Computed values

With r²SCAN + T-matrix and Boltzmann transport, we obtain for the point defect La_Al in alpha-Al₂O₃ (charge q = 0, with off-site relaxation of La, n_def = 1×10²⁰ cm⁻³, T = 300 K, relaxation-time approx.) (remark: this method missed its lab check; may not be converged in the phonon mesh) a phonon frequency (below which 50% of the heat is carried) of 5.0 THz and a phonon mean free path (below which 50% of the heat is carried) of 34 nm.
With dielectric-dependent range-separated hybrid r²SCAN, we obtain for oxygen ad-atom on a single freestanding sheet of 2H-phase WSe₂ (remark: a charge is only barely stable) a most stable charge with Fermi level in mid gap of 0.00 e, a highest stable charge of 0.00 e and a lowest stable charge of -1 e.